Calculated properties

compound & symmetry & functional & remark & result \\
\hline
Cs2Au2HfSe3S & P1 & OFR2 & doubtful & harmonic average of the effective mass of holes over crystal directions 0.719 m_e \\
rhombohedral BaPH & R3m, No. 160 & r2SCAN & - & harmonic average of the effective mass of holes over crystal directions 0.385 m_e \\
Li2SrTiO4 & I-42m & BEEF-vdW & - & harmonic average of the effective mass of holes over crystal directions 3.438 m_e; VRH shear modulus G 36.00 GPa; VRH Young's modulus 93.12 GPa; elastic stiffness coefficient c11 160.7 GPa; elastic stiffness coefficient c12 58.36 GPa \\
CaLuLiS3 & C2/m & GAM & doubtful & harmonic average of the effective mass of holes over crystal directions 0.714 m_e \\
tetragonal AlGaIn2Sb4 & I-4, No. 82 & SCAN & doubtful: the gap is so narrow that the bands may be inverted & harmonic average of the effective mass of holes over crystal directions 0.039 m_e \\
tetragonal CuBa2LiO4 & P4/mmm, No. 123 & r2SCAN+rVV10 & doubtful & harmonic average of the effective mass of holes over crystal directions 1.155 m_e \\
tetragonal SnMg2SiAs4 & I-4, No. 82 & r2SCAN+D3(BJ)-ATM & - & harmonic average of the effective mass of holes over crystal directions 0.308 m_e \\
rhombohedral HfZnO3 & R-3, No. 148 & r2SCAN+D3(BJ) & doubtful & harmonic average of the effective mass of holes over crystal directions 1.574 m_e \\
AgCdInSe3 & Cm & AK13 & doubtful & harmonic average of the effective mass of holes over crystal directions 0.949 m_e \\
MgTiIrGa & F-43m & r2SCAN & - & harmonic average of the effective mass of holes over crystal directions 0.675 m_e; VRH shear modulus G 63.58 GPa; VRH Young's modulus 168.7 GPa; elastic stiffness coefficient c11 195.1 GPa; elastic stiffness coefficient c12 145.8 GPa \\
tetragonal AlScCuAgS4 & I-4, No. 82 & AM05+U & - & harmonic average of the effective mass of holes over crystal directions 1.087 m_e \\
monoclinic In5P3AsSb & Cm, No. 8 & r2SCAN & - & harmonic average of the effective mass of holes over crystal directions 0.081 m_e \\
rhombohedral Al5NP3As & R3m, No. 160 & r2SCAN & - & harmonic average of the effective mass of holes over crystal directions 0.365 m_e \\
monoclinic AlGa2In2As3P2 & Cm, No. 8 & r2SCAN & - & harmonic average of the effective mass of holes over crystal directions 0.173 m_e; frequency of the highest optical mode at Γ in the computed cell 404.3 cm-1; formation energy referenced to the Imm2 phases of In2Ga2AlP5 and In2Ga2AlAs5 6.650 meV atom⁻¹ \\
monoclinic LiCsH4N2 & Pm, No. 6 & rMS-RPBEl & - & harmonic average of the effective mass of holes over crystal directions 1.440 m_e \\
InAl6P6As & R3m & LDA & - & harmonic average of the effective mass of holes over crystal directions 0.373 m_e \\